Simulation summary

## Mg3AgAu6 in P21/m
r2SCAN meta-GGA results
Fermi-level density of states: 0.26 per eV per atom